Simulation summary

bixbyite In2O3 (space group Ia-3), C on O's site next to C on O's site, charge +4, C1 symmetry, local vibrational mode: the 2nd highest of 6 found about its light atoms by r2SCAN meta-GGA (remark: further local modes may be missing) -> E<sub>kin</sub>(atom)/E<sub>kin</sub>(mode) for the defect C nearest to O 0.71, fractional contribution to the mode's kinetic energy from the larger contributor of 2 oxygen atoms 1.34 Å from the defect's carbon 0.14, kinetic energy distribution (KED) fraction for the more weakly contributing of 2 O atoms located 1.34 Å from the defect C 0.12, angle between ⟨110⟩ and the displacement of the defect C atom closest to O 0 degrees
alpha-quartz SiO<sub>2</sub> (space group P3<sub>2</sub>21), H–B defect pair (H<sub>i</sub>–B<sub>Si</sub>), charge 0, C1 symmetry, local vibrational mode: the 7th highest of 7, in a phonon gap by r2SCAN meta-GGA (remark: may lie within the host's longitudinal optical band) -> mode kinetic energy fraction on the larger contributor of 2 nearby Si atoms 0.26, fractional contribution to the mode's kinetic energy from the larger contributor of 2 oxygen atoms 1.37 Å from the defect's boron 0.21, mode kinetic energy fraction on the defect B 0.17, fractional contribution of a nearby silicon atom to the kinetic energy of the mode (lesser of 2 such contributions) 0.12, kinetic energy distribution (KED) fraction for the more weakly contributing of 2 O atoms located 1.37 Å from the defect B 0.10, fractional contribution to the kinetic energy of the mode from one oxygen atom located 0.97 Å from the defect hydrogen 0.02
Si, interstitial B (B<sub>i</sub>), charge -1, C1 but nearly Cs symmetry, local vibrational mode: the 3rd highest of 3 by r2SCAN meta-GGA (remark: less sure, as it changed much in a smaller cell) -> modal KE fraction (nearby Si, maximum of 3 values) 0.33, fraction of the mode's kinetic energy on a Si atom 1.94 Å from the defect's B atom 0.16, mode kinetic energy fraction on the defect B 0.13, fractional contribution of a nearby silicon atom to the kinetic energy of the mode (2nd highest of 3 such contributions) 0.09, fractional contribution of a nearby silicon atom to the kinetic energy of the mode (3rd highest of 3 such contributions) 0.09, fraction of the mode's kinetic energy on a Si atom 2.00 Å from the defect's B atom 0.05
GaN, H–Al defect pair (H<sub>i</sub>–Al<sub>Ga</sub>), charge +1, Cs symmetry, local vibrational mode: the 5th highest of 6, in a phonon gap by r2SCAN meta-GGA -> mode kinetic energy fraction on the defect Al 0.49, fractional contribution to the mode's kinetic energy from the larger contributor of 2 nitrogen atoms 1.88 Å from the defect's aluminum 0.08, mode kinetic energy fraction on the larger contributor of 2 nearby Ga atoms 0.07, fractional contribution of a nearby gallium atom to the kinetic energy of the mode (lesser of 2 such contributions) 0.07, kinetic energy distribution (KED) fraction for the more weakly contributing of 2 N atoms located 1.88 Å from the defect Al 0.06, inclination to the c axis of the motion of the aluminum atom in the defect 88 degrees
zinc-blende ZnS (space group F-43m), Na on Zn's site next to interstitial H, charge 0, C3v symmetry, local vibrational mode: the 6th highest of 8, mostly of atoms other than the defect's H and Na, 2-fold degenerate, in a phonon gap by r2SCAN meta-GGA -> fractional contribution to the kinetic energy of the mode from one sulfur atom located 1.35 Å from the defect hydrogen 0.63, squared amplitude of the normalized mass-weighted eigenvector on a Zn atom close to the defect 0.06, mode kinetic energy fraction on the defect H 0.06
InGaZnO<sub>4</sub> (space group P2/m), O–Al defect pair (O<sub>i</sub>–Al<sub>Ga</sub>), Ga and Zn ordered in rows, charge +1, C1 but nearly Cs symmetry, local vibrational mode: the 2nd highest of 3 by r2SCAN meta-GGA (remark: may lie within the host's longitudinal optical band) -> fractional contribution to the kinetic energy of the mode from one oxygen atom located 1.80 Å from the defect aluminum 0.33, mode kinetic energy fraction on the defect Al 0.25, fractional contribution to the kinetic energy of the mode from one oxygen atom located 1.81 Å from the defect aluminum 0.19
alpha-Al<sub>2</sub>O<sub>3</sub>, O–C defect pair (O<sub>i</sub>–C<sub>Al</sub>), charge -1, C1 symmetry, local vibrational mode: the highest of 3, shared by the defect's O and C by r2SCAN meta-GGA -> mode kinetic energy fraction on the defect C 0.61, mode kinetic energy fraction on the defect O 0.39, inclination to the c axis of the motion of the carbon atom in the defect 63 degrees
monoclinic ZrO<sub>2</sub>, H–Nb defect pair (H<sub>i</sub>–Nb<sub>Zr</sub>), charge -1, C1 symmetry, local vibrational mode: the highest of 3, mainly a stretch of Nb-H by r2SCAN meta-GGA -> mode kinetic energy fraction on the defect H 0.98